Computed values

BeGeN2 (space group Pna21, no. 33) was studied in r2SCAN, where its nearest neighbours (Be–N) equals 1.76 Å and its nearest neighbours (Ge–N) equals 1.85 Å.
Within r2SCAN, In3AlO6 (space group R-3, no. 148) is found to have a nearest neighbours (Al–O) of 1.92 Å and a nearest neighbours (In–O) of 2.13 Å.
Ca3Ni4In4 (space group I-43m, no. 217) was studied in r2SCAN, where its nearest neighbours (Ni–In) equals 2.48 Å and its nearest neighbours (Ca–In) equals 3.19 Å.
RhPBr2 (space group P3m1) was studied in r2SCAN+rVV10, where its nearest neighbours (P–Br) equals 2.19 Å, its nearest neighbours (Rh–P) equals 2.29 Å and its nearest neighbours (Rh–Br) equals 2.67 Å.